First-principles data

* monoclinic ZrO2, N substituting for O adjacent to Cl substituting for O, charge +3, spin 1/2, on the O site with 3 Zr at a mean 2.09 Å and the O site with 3 Zr at a mean 2.09 Å, about C1 symmetry, nucleus: O with 3 Zr at 2.07 to 2.14 Å, 2.7 Å from the atom with the most spin: hybrid DFT (HSE06) isotropic ¹⁷O hyperfine constant A_iso -9.22 MHz, axial component of the ¹⁷O hyperfine tensor, (A∥ − A_iso)/2 -4.90 MHz, quadrupolar coupling constant χ of oxygen-17 -1.03 MHz, EFG asymmetry parameter η 0.35, Voronoi spin population of the atom 0.028 electrons, s-orbital spin population in the atom's PAW sphere 0.001 electrons
* monoclinic HfO2 in P21/c, Sc on Hf's site next to Zr on Hf's site, charge +1, spin 1, about C1 symmetry, nucleus: O with 1 Zr at 2.04 Å, 1 Hf at 2.07 Å and 1 Sc at 2.16 Å, 2.56 Å from the atom with the most spin: DD-PBE0 on HSE06 geometries isotropic ¹⁷O hyperfine constant A_iso -6.49 MHz, axial component of the ¹⁷O hyperfine tensor, (A∥ − A_iso)/2 -7.40 MHz, quadrupolar coupling constant χ of oxygen-17 -1.60 MHz, Voronoi spin population of the atom 0.088 electrons